{"formula": "BaAs2O6", "sg": "P6_3/mcm, hexagonal", "case": "T = 600 K", "xc": "DFT-r2SCAN", "median mean free path (MFP) of heat-conducting phonons [nm]": 13, "median group velocity v_g of the heat carriers [km s⁻¹]": 3.1, "median lifetime of heat-carrying phonons [ps]": 5.6}
{"formula": "AgBiW2O8", "sg": "C2/m, monoclinic", "case": "conduction-band electrons", "xc": "r2SCAN + spin-orbit coupling", "Seebeck coefficient (1e+18 cm⁻³ doping, 900 K) [μV/K]": -703, "Seebeck coefficient (1e+19 cm⁻³ doping, 900 K) [μV/K]": -504, "Seebeck coefficient (1e+20 cm⁻³ doping, 900 K) [μV/K]": -306, "Seebeck coefficient (1e+21 cm⁻³ doping, 900 K) [μV/K]": -113}
{"formula": "In4SiS4", "sg": "Cc, monoclinic", "xc": "r2SCAN+rVV10", "atomic volume [Å³/atom]": 25}
{"formula": "CoInTeO6", "sg": "P312, trigonal", "xc": "r2SCAN+U", "remark": "signs depend on the cell's orientation", "piezoelectric coefficient e14 [C/m2]": -0.22, "piezoelectric coefficient e22 [C/m2]": 0.17}
{"formula": "NaLiNb2O4", "sg": "P-3m1, trigonal", "xc": "DFT-r2SCAN", "square root of the c-axis mean-square displacement (MSD) of O at 298 K [angstrom]": 0.061, "root-mean-square displacement of oxygen perpendicular to the c axis at 298 K [angstrom]": 0.064}
{"formula": "CaPdF6", "sg": "R-3, rhombohedral", "xc": "DFT-r2SCAN", "maximum phonon frequency [1/cm]": 662, "maximum ω_LO(Γ) [1/cm]": 662, "mean vibrational frequency [1/cm]": 294, "Debye temperature Θ_D based on the mean phonon frequency ⟨ω⟩ [K]": 565, "largest phonon band gap [1/cm]": 211, "ZPE [meV per atom]": 54.7}
{"formula": "B1 DyAs", "case": "conduction-band electrons", "xc": "r2SCAN + spin-orbit coupling", "remark": "The undoped crystal's own electrons and holes change the coefficient by 10 μV/K or more up to 10²⁰ per cm³ at 300 K, up to 10²¹ at 600 K and up to 10²¹ at 900 K, and the second set's often at heavier doping and lower temperature too. Those values hang on the overlap, and on giving electrons and holes the same relaxation time. r2SCAN can close a real gap. In the DFT code and without spin-orbit coupling, HSE06 gives these bands no gap", "largest ratio of power factor to scattering time at 300 K [×10¹⁰ W/(m K² s)]": 1.8, "largest ratio of power factor to scattering time at 600 K [×10¹⁰ W/(m K² s)]": 7.2, "largest ratio of power factor to scattering time at 900 K [×10¹⁰ W/(m K² s)]": 16}
{"formula": "chalcopyrite BeSiAs2", "sg": "I-42d, tetragonal", "xc": "DFT-r2SCAN", "one-dimensional rms displacement of Be atoms at 298 K [angstrom]": 0.091, "one-dimensional rms displacement of Si atoms at 298 K [angstrom]": 0.076, "one-dimensional rms displacement of As atoms at 298 K [angstrom]": 0.075}
{"formula": "Cs2LiLa(BO3)2", "sg": "Pbcm, orthorhombic", "xc": "DFT-r2SCAN", "rms vibrational amplitude of O in the a direction at 298 K [angstrom]": 0.104, "O rms displacement from equilibrium along b, ⟨u_b²⟩^(1/2), at 298 K [angstrom]": 0.128, "square root of the c-axis mean-square displacement (MSD) of O at 298 K [angstrom]": 0.131}
{"formula": "wurtzite-stannite Cu2ZnSiS4", "case": "positive charge carriers (holes)", "xc": "HSE06 + spin-orbit coupling", "(PF/τ)_max (300 K, abs(S) ≥ 100 μV/K) [×10¹⁰ W/(m K² s)]": 5.3}
{"formula": "Cs8Ta6O19", "sg": "I4/m", "case": "at 300 K", "xc": "DFT-r2SCAN", "50% thermal conductivity accumulation frequency at 100 nm grain size [1/cm]": 23, "90% thermal conductivity accumulation frequency at 100 nm grain size [1/cm]": 107}
{"formula": "Ba5In4Te4S7", "sg": "Imm2, orthorhombic", "xc": "r2SCAN and r2SCAN+rVV10", "remark": "signs depend on the cell's orientation", "r23 [pm/V]": -2.03, "r42 [pm/V]": -1.67, "r33 [pm/V]": 1.58, "r13 [pm/V]": -0.59, "r51 [pm/V]": -0.52}
{"formula": "RbO3", "sg": "P21/c", "xc": "r2SCAN and HSE06", "wavenumber of the most intense infrared band [1/cm]": 874, "highest infrared intensity among the vibrational modes [km/mol]": 437, "total intensity of the IR-active modes [km/mol]": 722, "maximum polar LO phonon wavenumber [1/cm]": 1085}
{"formula": "ZnS", "sg": "P63mc", "case": "at 300 K", "xc": "DFT-r2SCAN", "50% thermal conductivity accumulation frequency at 100 nm grain size [1/cm]": 74, "90% thermal conductivity accumulation frequency at 100 nm grain size [1/cm]": 140}
{"formula": "BeZnSn2As4", "sg": "I-4, tetragonal", "xc": "r2SCAN + spin-orbit coupling", "remark": "The undoped crystal's own electrons and holes change the coefficient by 10 μV/K or more up to 10¹⁸ per cm³ at 900 K, and the second set's often at heavier doping and lower temperature too. Those values hang on the gap, and on giving electrons and holes the same relaxation time. r2SCAN usually makes a gap too narrow. HSE06 gives these bands a gap of 1.09 eV", "n_i(600 K) [cm⁻³]": 1.5e+16, "n_i(900 K) [cm⁻³]": 4.1e+17}
{"formula": "AgSbTeO6", "sg": "P-31c", "case": "holes", "xc": "r2SCAN + spin-orbit coupling", "remark": "The undoped crystal's own electrons and holes change the coefficient by 10 μV/K or more up to 10¹⁸ per cm³ at 600 K and up to 10²⁰ at 900 K, and the second set's often at heavier doping and lower temperature too. Those values, of which some even have their sign reversed, hang on the gap, and on giving electrons and holes the same relaxation time. r2SCAN usually makes a gap too narrow. HSE06 gives these bands a gap of 1.85 eV", "Seebeck coefficient (1e+18 cm⁻³ doping, 600 K) [μV/K]": 280, "Seebeck coefficient (1e+19 cm⁻³ doping, 600 K) [μV/K]": 605, "Seebeck coefficient (1e+20 cm⁻³ doping, 600 K) [μV/K]": 416, "Seebeck coefficient (1e+21 cm⁻³ doping, 600 K) [μV/K]": 215}
{"formula": "Ba2InGaSe5", "sg": "Cmc2_1, orthorhombic", "case": "T = 300 K", "xc": "r2SCAN+rVV10", "median mean free path (MFP) of heat-conducting phonons [nm]": 7.2, "median group velocity v_g of the heat carriers [km s⁻¹]": 1.6, "median lifetime of heat-carrying phonons [ps]": 4.6}
{"formula": "In2Te", "sg": "P-3m1, trigonal", "xc": "PBEsol + spin-orbit coupling", "ρ (I ∥ a) at 300 K [μΩ cm]": 30, "c-axis resistivity at 300 K [μΩ cm]": 23}
{"formula": "BiU2N2", "sg": "I4/mmm, tetragonal", "xc": "DFT-r2SCAN", "calculated bandgap [eV]": 0.0}
{"formula": "SrAg2SiSe4", "sg": "I222", "xc": "r2SCAN and r2SCAN+rVV10", "largest component of the Pockels tensor [pm/V]": 2.39, "maximum electro-optic figure of merit n³r [pm/V]": 41.9, "maximum electro-optic figure of merit n³r/ε (ε along the field) [pm/V]": 3.03}
{"formula": "Li2ZnSiO4", "sg": "P2_1/c, monoclinic", "xc": "DFT-r2SCAN", "centroid of the Li-projected phonon DOS [1/cm]": 422, "centroid of the Zn-projected phonon DOS [1/cm]": 190, "centroid of the Si-projected phonon DOS [1/cm]": 584, "centroid of the O-projected phonon DOS [1/cm]": 494}
{"formula": "Sr5V3O12(O2)", "sg": "P63/m", "xc": "DFT-r2SCAN", "energy above the hull (EAH) [meV per atom]": 0.0, "cohesion energy [eV/atom]": 5.79, "volumetric mass density [g/cc]": 4.17}
{"formula": "Sr2BiInO6", "sg": "P2_1/c, monoclinic", "xc": "DFT-r2SCAN", "maximum phonon frequency [1/cm]": 655, "mean vibrational frequency [1/cm]": 282, "Debye temperature Θ_D based on the mean phonon frequency ⟨ω⟩ [K]": 541, "largest phonon band gap [1/cm]": 43, "ZPE [meV per atom]": 52.4, "specific heat capacity at constant volume c_V (T = 298 K) [kJ/(kg K)]": 0.350}
{"formula": "ScVO4", "sg": "C2/m, monoclinic", "xc": "DFT-r2SCAN", "remark": "has imaginary modes", "lowest phonon frequency ω_min (imaginary shown as negative) [1/cm]": -201, "maximum phonon frequency [1/cm]": 1045, "maximum ω_LO(Γ) [1/cm]": 1045}